First-principles data

BEEF-vdW gives the $\mathrm{H_{i}}$ defect in Ga$_{4}$Rh$_{3}$ (space group P4/mmm) a binding energy of one added H atom of -0.58 eV, a volume that one added H atom takes up of 1.7 Å³ and a change of the cell's net moment with one H atom added of 0.00 μB.